According to LAK on r2SCAN geometries, a Ga atom (with a share of the trapped electrons; neighbours O at 1.89, 1.90, 1.95 and 2.19 Å; nearest metal Zn at 2.60 Å; 3.64 Å from the defect) at an O vacancy holding one H (charge -1; as H on metal; the missing O was bonded to 2 In and 2 Zn; nearest metals Zn at 1.8 Å, In at 2.1 Å, Zn at 2.1 Å, In at 2.4 Å and Ga at 3.3 Å) in amorphous InGaZnO4 quenched at 270 K/ps (remark: such values missed their lab check; a learned potential made the glass; it may ionize in a larger cell; metals trap two of the electrons, and in HSE06 such forms are almost never as stable as charge +1) has a quadrupole interaction constant C_Q of the ⁷¹Ga nucleus of 18.1 MHz and an electric-field-gradient (EFG) asymmetry η of 0.64.